Crystal & Space group & Method & E$_{form}$ [eV/atom] \\
\hline
InBN$_{2}$ & P$\bar{4}$m2 & PBE & 0.1 \\